DFT results

GGA-PBE predicts that Ni$_{2}$RuTa [P4/mmm] (remark: without LO-TO splitting) has a highest phonon wavenumber at q = 0 (without LO–TO splitting) of 252 cm^-1. r2SCAN+D3(BJ)-ATM predicts that InTe [P6$_{3}$/mmc] (remark: without LO-TO splitting) has a highest phonon wavenumber at q = 0 (without LO–TO splitting) of 206 cm^-1. MACE-MPA-0 (machine-learned potential) predicts that ordered MgSn$_{0.5}$Ge$_{0.5}$O$_{3}$ [R3] (remark: without LO-TO splitting) has a highest phonon wavenumber at q = 0 (without LO–TO splitting) of 677 cm^-1. PET-OMat-S (machine-learned potential) gives SnSi9 [I-4] (remark: without LO-TO splitting) a highest phonon wavenumber at q = 0 (without LO–TO splitting) of 492 cm^-1. PET-MAD-S 1.6 (machine-learned potential) gives ordered Cs$_{0.5}$Li$_{0.5}$NbSe$_{3}$ [R32] (remark: without LO-TO splitting) a highest phonon wavenumber at q = 0 (without LO–TO splitting) of 264 cm^-1. GGA-PBE predicts that Co4GeSi3 [R3] (at 4.5 GPa) (remark: without LO-TO splitting) has a highest phonon wavenumber at q = 0 (without LO–TO splitting) of 423 cm^-1. GGA-PBE gives BiHf$_{2}$LiO$_{6}$ [P4/mmm] (remark: without LO-TO splitting) a highest phonon wavenumber at q = 0 (without LO–TO splitting) of 773 cm^-1. PET-OMAD-S (machine-learned potential) predicts that ordered Hf$_{0.5}$Zr$_{0.5}$TaW [Pmma] (remark: without LO-TO splitting) has a highest phonon wavenumber at q = 0 (without LO–TO splitting) of 244 cm^-1. PET-MAD-S 1.6 (machine-learned potential) gives HfN$_{3}$TaTi [P3m1] (remark: without LO-TO splitting) a highest phonon wavenumber at q = 0 (without LO–TO splitting) of 558 cm^-1. PET-MAD-S 1.6 (machine-learned potential) predicts that a sheet of CdI2 (remark: without LO-TO splitting) has a highest phonon wavenumber at q = 0 (without LO–TO splitting) of 144 cm^-1. LDA gives YSc2Al2N5 [Imm2] (remark: without LO-TO splitting) a highest phonon wavenumber at q = 0 (without LO–TO splitting) of 739 cm^-1. PET-OMat-S (machine-learned potential) predicts that TbCoAgB2 [I-4m2] (remark: without LO-TO splitting) has a highest phonon wavenumber at q = 0 (without LO–TO splitting) of 641 cm^-1. SevenNet-l3i5 (machine-learned potential) gives ordered Mg$_{0.4}$Zn$_{0.6}$O [R3m] (remark: without LO-TO splitting) a highest phonon wavenumber at q = 0 (without LO–TO splitting) of 581 cm^-1. LDA gives ScTe [Fm-3m] (remark: without LO-TO splitting) a highest phonon wavenumber at q = 0 (without LO–TO splitting) of 218 cm^-1. AM05 gives Rb2InScSe4 [I-42m] (remark: without LO-TO splitting) a highest phonon wavenumber at q = 0 (without LO–TO splitting) of 269 cm^-1. GGA-PBE predicts that Al$_{3}$NPSb [P3m1] (remark: without LO-TO splitting) has a highest phonon wavenumber at q = 0 (without LO–TO splitting) of 677 cm^-1. GGA-PBEsol gives Bi2O2Se [I4/mmm] (+1.2% biaxial strain in the (110) plane) (remark: without LO-TO splitting) a highest phonon wavenumber at q = 0 (without LO–TO splitting) of 439 cm^-1. GGA-PBE gives alpha-Bi$_{2}$Mg$_{3}$ (remark: without LO-TO splitting) a highest phonon wavenumber at q = 0 (without LO–TO splitting) of 225 cm^-1. PET-MAD-S 1.6 (machine-learned potential) gives delta-NTa (remark: without LO-TO splitting) a highest phonon wavenumber at q = 0 (without LO–TO splitting) of 401 cm^-1. LDA gives alpha-CoI2 [P-3m1] (remark: not the ground state; doubtful; without LO-TO splitting) a highest phonon wavenumber at q = 0 (without LO–TO splitting) of 203 cm^-1. SevenNet-l3i5+D3(BJ) (machine-learned potential) predicts that HfO$_{7}$Sr$_{3}$Ti [I4mm] (remark: without LO-TO splitting) has a highest phonon wavenumber at q = 0 (without LO–TO splitting) of 688 cm^-1. GGA-PBE gives a sheet of GeSe (+2.25% uniaxial strain along a shortest lattice vector, other dimensions held) (remark: without LO-TO splitting) a highest phonon wavenumber at q = 0 (without LO–TO splitting) of 235 cm^-1. PET-OMat-S (machine-learned potential) predicts that B$_{2}$In$_{5}$N$_{7}$ [R3m] (remark: without LO-TO splitting) has a highest phonon wavenumber at q = 0 (without LO–TO splitting) of 1169 cm^-1. PET-OMat-S (machine-learned potential) predicts that CuSbTe$_{2}$ [R3m] (remark: without LO-TO splitting) has a highest phonon wavenumber at q = 0 (without LO–TO splitting) of 180 cm^-1.